With r2SCAN+rVV10, we obtain for an inhibitor layer of 1-hexene (bound by BuCHCH2 → C6H11* + ½ H2) on pristine (100) surface of TiN (surface cell area 1.78 nm²) (remark: this method missed its lab check on layers' densities and losses; its electronic state is in doubt; the full layer is unfavourable at 200 °C and 100 Pa; this layer may not form) a saturation uptake per unit area, until sites run out or further molecules gain over 0.5 eV less than the first of 3.4 molecules per nm².